Computed values

Task: estimate the hybrid DFT (HSE06) result for a film, in (110) orientation, of Hf-Zr-Ag compound HfZrAg2 (with a thickness of about 7 Å).
Answer: D(E) averaged from about 0.2 eV below to about 0.2 eV above EF 0.613 states/eV per atom